Calculated properties

Crystal	Space group	System	Theory	Remark	Result
HfTa3CN3	Pm-3m	using the HfZr3CN3 cell parameters	r²SCAN	-	mean distance to the closest neighbouring atom 2.300 Å; average distance from the Ta site to its 6 nearest neighbors 2.300 Å
Co2Ga2Ge	P-3m1	-	SCAN	-	formation energy per atom -0.24 eV per atom
HfSn3S6Se2	R-3m	-	r²SCAN	-	CBM effective mass 0.41 m₀
Ta3Cr	P4/mmm	(100) in-plane biaxial strain of -2%	GGA-PBEsol	-	minimum optical phonon frequency ω_min at the Γ point (imaginary modes negative) 98.19 cm-1
Ti3S4Se2	P3m1	using the Hf3S4Se2 cell parameters	GW (G₀W₀@HSE06)	-	calculated band gap 1.09 eV
InGa2AlSb4	R3m	-	r2SCAN+D3(BJ)-ATM	doubtful: it includes the strain energy of another functional's geometry	formation energy per atom -0.20 eV per atom
B3As2Sb	Imm2	-	AFQMC	-	E_coh 4.433 eV per atom
Y2InP	R-3m	-	r²SCAN	-	calculated band gap 0.00 eV
TaZrMoP3	R3	-	r2SCAN+SOC	-	formation energy per atom -1.01 eV per atom
Mg2Zn2STe2Se	Pm	-	r²SCAN	-	ρ_calc 4.247 g/cm³; mean distance to the closest neighbouring atom 2.501 Å; a 5.957 Å; b lattice parameter 4.213 Å; cell length c 8.499 Å; interaxial angle β in the conventional cell 90.10 °
HgZn4Se4Te	Imm2	-	HSE	-	a 4.157 Å; b lattice parameter 4.157 Å; cell length c 29.49 Å; ρ_calc 5.903 g/cm³; mean distance to the closest neighbouring atom 2.519 Å; minimum first-shell distance around Zn 2.484 Å
IrCuIn4	P4/mmm	-	r²SCAN	-	density of states within about 0.2 eV of the Fermi energy 0.459 states/eV per atom; Drude plasma energy ħω_p averaged over directions 6.826 eV; intraband plasma energy for polarisation parallel to the basal plane 6.996 eV; c-axis unscreened plasma energy 6.471 eV; directionally averaged resistivity–mean free path product 10.21 10⁻¹⁶ Ω m²; ρλ perpendicular to the c-axis 9.789 10⁻¹⁶ Ω m²